DFT results

We ran r²SCAN on YAlSc4In2N8 [C2/m] and found that its density ρ is 5.587 g/cc, its average nearest-neighbor distance ⟨dNN⟩ is 2.238 angstrom, its a is 11.13 angstrom, its b-axis lattice constant is 6.465 angstrom, its c-axis length is 6.441 angstrom and its interaxial angle β in the conventional cell is 125.1 °. We ran PBEsol on ordered In0.25Ga0.25Al0.5Sb [Pm] and found that its a is 7.636 angstrom, its b-axis lattice constant is 4.417 angstrom and its c-axis length is 7.647 angstrom.